DFT results

Calculations on the (010) AlAg2Te3 surface [No. 9] (19.9 Å thick layer) with DFT (r2SCAN) yield a DOS within ~0.2 eV of E_F of 0.600 states/eV per atom.
With DFT-PBEsol, we obtain for ZrCo2P2 [Fmmm] (remark: doubtful: it relaxed to a cell whose proportions differ from the given one's by over 8%) a DOS within ~0.4 eV of E_F of 0.559 states/eV per atom, a spin polarisation near the Fermi level of -2.04 % and a largest atomic spin magnetic moment of 0.483 Bohr magnetons.
With DFT (LDA), we obtain for the (100) Y4SiAs2Se surface [No. 119] (14.3 Å thick layer) (remark: doubtful: it includes the strain energy of another functional's geometry) a surface energy γ of 0.87 J/m^2.
Calculations on ordered Mg0.5Zn0.5Ag [No. 225] with DFT-PBEsol yield a DOS within ~0.2 eV of E_F of 0.257 states/eV per atom and a mean carrier speed at the Fermi energy of 13.52 10⁵ m/s.
Calculations on La4Cd2Zn2SbP3O4 [Fmm2] with DFT (r2SCAN) (remark: doubtful: it includes the strain energy of another functional's geometry) yield a ΔH_mix relative to La2CdZnSb2O2 (P-4m2) and La2CdZnP2O2 (P-4m2) of 13.23 meV/atom.
Calculations on a 2D form of NiCl2 (nickel chloride) [No. 186] (2-layer stack) with hybrid DFT (HSE06) yield a largest atomic spin magnetic moment of 1.604 Bohr magnetons.
Calculations on the (010) RhTaGe surface [No. 62] (5.7 Å thick layer) with WC yield a DOS within ~0.2 eV of E_F of 0.772 states/eV per atom.
Calculations on MnN [I4/mmm] with PBEsol+DMFT yield a largest long-lived d-shell local moment in the paramagnetic state of 3.273 Bohr magnetons and a largest unscreened (instantaneous) d-shell local moment of 3.530 Bohr magnetons.
Calculations on the (10-10) PtY2As2 surface [No. 186] (14.7 Å thick layer) with DFT-PBEsol yield an average nearest-neighbour interatomic distance of 2.691 Å, a film thickness (nucleus to nucleus) of 13.30 Å and a smallest interatomic separation of 2.403 Å.
With PET-OMAD-S (machine-learned potential), we obtain for Zn2AlBa12 [No. 87] an elastic stiffness constant C44 of 9.46 GPa, a highest phonon frequency at q = 0 for the cell used in the calculation of 173.5 cm^-1, a ΔH_mix relative to Ba4Al (I4/m) and Ba4Zn (I4/m) of 0.207 meV/atom, a Hill-averaged Poisson ratio of 0.216, an aggregate compressional wave velocity V_P of 2.099 km s⁻¹ and a transverse acoustic velocity v_T in polycrystalline form of 1.264 km s⁻¹.
With DFT-PBEsol, we obtain for the (110) surface of Sr6GeN2 [C2/m] (9.5 Å film) a calculated E_g of 0.00 eV.
Calculations on the (101) AlGaSrSe4 surface [No. 125] (7.2 Å thick layer) with hybrid DFT (HSE06) yield a surface energy γ of 0.57 J/m^2.